DFT results

Formula & Theory & Result \\
\hline
O₂ on (111)-oriented platinum strained by +2%, with an oxygen adlayer of 1/2 monolayer & r²SCAN (VASP, free layers: 2, k points: 12, layers: 4) & activation energy for O₂ dissociation 1.44 eV; dissociative adsorption energy of O₂ -0.22 eV; Φ before O₂ adsorption 5.98 eV \\
Mo Σ3(111) grain boundary & HSE06 (our DFT code, on a learned potential's structure, mesh ang: 24) & grain boundary formation energy 2.375 J m-2 \\
Σ9(114) molybdenum grain boundary containing an interstitial carbon impurity at position 1 & DFT (r2SCAN) & excess volume Vex 0.436 Å; specific resistance AR 1.107 fΩ m² \\
a Σ11(332) grain boundary in Rh with C in hole 1 & PET-MAD (a learned potential) & segregation energy normalized by the number of defects -0.21 eV; excess volume Vex 0.283 Å \\
Si hopping along O-Si⁴⁺-O at a rough Si(001)/SiO2 interface (around 8: Si-O-Si 128° and 133°) at -1.2% strain & r²SCAN (VASP, on a learned potential's structure) & ΔEf referenced to the same atom in the Si crystal 2.79 eV \\
atomic oxygen on the Pt monolayer supported on Pd(111) at a strain of +4% & r²SCAN (VASP, free layers: 2, k points: 12, layers: 4) & adsorption energy of oxygen at a coverage of 1/4 ML -1.66 eV; E_ads(O) from 1/4 to 1/2 ML -1.05 eV; differential O adsorption energy from 1/2 to 1 ML 0.03 eV \\
Si(110)/SiO₂ interfacial Se hopping (path Ge–Si¹⁺–O, Ge replacing Si⁰, model C, entry 45, r(Si–Si) = 2.39 Å, θ(Si–O–Si) = 141°) & HSE06 (VASP, on a learned potential's structure, mesh: 2) & ΔEf referenced to the same atom in the Si crystal 0.11 eV \\
oxygen on Ti(0001), after 3 L of O2 at 350 K & kinetic Monte Carlo on the mean of r²SCAN and BEEF-vdW & O adatom coverage 0.30 ML \\
a Σ9(114) grain boundary in Cu, second form, with S in hole 2 & DFT (r2SCAN) & segregation energy normalized by the number of defects -0.16 eV; grain boundary formation energy 0.68 J m-2; excess volume Vex 0.762 Å; specific resistance AR 0.479 fΩ m² \\
Cu Σ3(112) grain boundary with a vacancy at the tight site & r²SCAN (CP2K, on a learned potential's structure, mesh ang: 28, transmission mesh ang: 130) & specific resistance AR 0.107 fΩ m² \\
As for Ge in the film (site 3, with 1 Ti and 3 Si as neighbours) at a contact of amorphous Ti0.50(Si,Ge)0.50 on Si0.5Ge0.5, sample 7 & HSE06 (our DFT code, unrelaxed) & segregation energy E_seg from the bulk -0.95 eV; electron SBH shift -0.142 eV \\
Pt migration along the O-Si⁴⁺-O pathway at the Si(110)/SiO₂ interface under -0.1% strain (model G, around site 18, Si-O-Si angles 137° and 153°) & hybrid DFT (HSE06) & ΔEf referenced to the same atom in the Si crystal 2.24 eV; reaction energy of the hop 1.48 eV; migration barrier Em 2.86 eV \\
S-doped a-Ti₀.₅₀Si₀.₅₀/Si contact (sample 1, dopant on Si site 1 in the film, coordination 4 Ti + 1 Si) & DFT (r2SCAN) & dopant-induced volume change -1.75 Å³; energy remaining after the dopant is removed 0.00036 eV; unrecovered volume change after removing the dopant (magnitude) 0.055 Å³ \\
P substituting for Si in atomic layer 1 of the interface between amorphous Ti₀.₅₀(Si,Ge)0.50 and Si₀.₅Ge₀.₅ (site 3, coordinated by 4 Ti and 2 Si, sample 6) & r²SCAN (VASP, unrelaxed, k points: 4) & segregation energy E_seg from the bulk -1.49 eV; electron SBH shift -0.061 eV \\
Al impurity with 2 titanium and 6 silicon neighbours in a cavity of the amorphous Ti₀.₅₀Si₀.₅₀ overlayer contacting the Si substrate (site 1 of wide sample 3) & r²SCAN (VASP, relaxed, k points: 3) & segregation energy E_seg from the bulk -0.57 eV; electron SBH shift 0.005 eV; dopant-induced volume change 18.5 Å³ \\
carbon impurity in an open-volume site of an amorphous Ti₀.₃₃Si₀.₆₇ contact film on silicon (site 1, empty coordination shell, sample 4) & r²SCAN (VASP, relaxed, force limit: 0.025) & segregation energy E_seg from the bulk 0.87 eV; electron SBH shift -0.097 eV; dopant-induced volume change -4.26 Å³ \\
a Σ17(530) grain boundary in Cu with O in hole 1 & PET-MAD (a learned potential, grain ang: 20, relaxed ang: 15) & segregation energy normalized by the number of defects -1.18 eV; excess volume Vex 0.397 Å \\
interstitial S in the amorphous film of an a-Ti₀.₅₀(Si,Ge)0.50/Si₀.₅Ge₀.₅ contact (site 3, 3 Ti, 1 Ge and 3 Si neighbors, sample 10) & a tunnelling model on HSE06 + SOC & log10 of the specific contact resistivity in Ω·cm² -9.01 \\
O* on the Pt monolayer of Pt/Ag/Pd(111) & BEEF-vdW (VASP, free layers: 2, k points: 12, layers: 4, spin orbit: False) & adsorption energy of oxygen at a coverage of 1/4 ML -0.90 eV; O–surface stretching frequency at 1/4 ML 441 cm-1 \\
(11-23) ruthenium grain boundary with the atom at the spacious site removed & LDA (CP2K, on a learned potential's structure, grid ry: 600, mesh ang: 28, transmission mesh ang: 130) & specific resistance AR 0.749 fΩ m² \\
single S hop via Si⁰-Si²⁺-O (Si(001)/SiO₂ interface, model B, entry #45, r(Si-Si) = 2.33 Å, θ(Si-O-Si) = 149°) & hybrid DFT (HSE06) & ΔEf referenced to the same atom in the Si crystal -0.75 eV; reaction energy of the hop 2.46 eV; migration barrier Em 2.70 eV \\
Se hopping along O-Si⁴⁺-O at a Si(001)/SiO2 interface, model A (around 21: Si-O-Si 144° and 139°) & hybrid DFT (HSE06) & ΔEf referenced to the same atom in the Si crystal 2.51 eV; reaction energy of the hop 0.290 eV; migration barrier Em 0.32 eV \\
P diffusion via the O-Si⁴⁺-O pathway in amorphous SiO₂ (model D, site 128, Si-O-Si bond angles of 150° and 133°) & HSE06 (VASP, on a learned potential's structure) & reaction energy of the hop -3.04 eV \\
atomic oxygen on the Ag monolayer supported on Os(0001) at a strain of +1.6% & the mean of r²SCAN and BEEF-vdW & adsorption energy of oxygen at a coverage of 1/4 ML -0.34 eV; E_ads(O) from 1/4 to 1/2 ML 0.8 eV; differential O adsorption energy from 1/2 to 1 ML 1.67 eV; Φ(1/4 ML) − Φ(clean) 1.47 eV; O–surface stretching frequency at 1/4 ML 421 cm-1; surface–subsurface layer swap energy with adsorbed O 0.22 eV atom⁻¹ \\
antimony migrating across the O–Si(IV)–O unit around site 105 (144° and 167° Si–O–Si bridges) in SiO₂ glass with a single oxygen vacancy & r²SCAN (CP2K, relaxed, mesh: 1, spin orbit: False) & reaction energy of the hop -0.710 eV \\
Ga for Si in plane 1 (site 3, with 1 Ti and 3 Si as neighbours) at a contact of amorphous Ti0.33Si0.67 on Si, sample 4 & HSE06 + SOC & segregation energy E_seg from the bulk -1.20 eV; electron SBH shift 0.140 eV \\
substitutional antimony impurity at the amorphous-Co₀.₅₀Si₀.₅₀-on-Si contact (sample 2, atomic plane 2, Si site 4, first shell of 1 Co and 4 Si) & a tunnelling model on HSE06 + SOC & log10 of the specific contact resistivity in Ω·cm² -9.09 \\
atomic oxygen on the Pt monolayer supported on Rh(111) at a strain of +3% & the mean of r²SCAN and BEEF-vdW & adsorption energy of oxygen at a coverage of 1/4 ML -0.81 eV; O–surface stretching frequency at 1/4 ML 436 cm-1; surface–subsurface layer swap energy with adsorbed O -0.33 eV atom⁻¹ \\
B for Si in plane 2 (site 2, with 4 Si as neighbours) at a contact of amorphous Hf0.50Si0.50 on Si, sample 1 & a tunnelling model on HSE06 + SOC & log10 of the specific contact resistivity in Ω·cm² -8.96 \\
the insertion of GaCl into H3Si-OH & CCSD(T) (PySCF, jul-cc-pV(D+d)Z) & E_bind of the complex 30.49 kJ mol⁻¹ \\
Ru (10-11) grain boundary with C at interstitial site 1 & r²SCAN (our DFT code, on a learned potential's structure, lead ang: 28, mesh ang: 28, transmission mesh ang: 180) & specific resistance AR 0.629 fΩ m² \\
a Σ11(113) grain boundary in Rh with B in hole 1 & r²SCAN (our DFT code, on a learned potential's structure, mesh ang: 32) & segregation energy normalized by the number of defects -0.65 eV; grain boundary formation energy -0.38 J m-2 \\